HfSnS4 (hafnium tin sulfide), P substituting for S (P_S) (next to 1 Hf and 2 Sn) in a sheet, 6.25% P substitution / PBEsol (remark: doubtful) / conduction band minimum below the vacuum level: 5.85 eV